Sc$_{3}$Hf$_{2}$Si$_{3}$ (space group P6$_{3}$/mcm) / r2SCAN meta-GGA / net spin moment: 0.00 μ_B/atom
MnTi$_{4}$GeO$_{12}$ (space group Cmmm) / r2SCAN+U / net spin moment: 0.00 μ_B/atom
BiScO4 (space group P2/c) / r2SCAN+rVV10 / G: 68 GPa / E: 179 GPa
Ti$_{3}$Sn$_{2}$O$_{8}$ (space group R32) / r2SCAN meta-GGA / G: 20 GPa / E: 50 GPa
ThCr2Si2-type SrCo2Si2 (space group I4/mmm), (103) surface, no spin / r2SCAN meta-GGA / workfunction: 3.48 eV
Tl$_{11}$CuPa$_{4}$F$_{32}$ (space group Cm), (110) surface / r2SCAN meta-GGA / γ$_{surf}$: 0.19 J m⁻²
CaThB$_{4}$C$_{2}$ (space group R$\bar{3}$m), (0001) surface / r2SCAN meta-GGA / workfunction: 2.48 eV
V2O3 (space group Ia-3) / r2SCAN meta-GGA / mean specific surface energy of the Wulff polyhedron: 1.04 J m⁻² / flatness of the crystal's equilibrium form: 1 / elongation of the equilibrium crystal habit: 1 / energy of formation for a particle 5 nanometres in size: -2.535 eV per atom